First-principles data

[DFT-HSE06] TbPS4 (I41/acd) (remark: 4f levels left out): theoretical minimum direct energy gap = 3.24 eV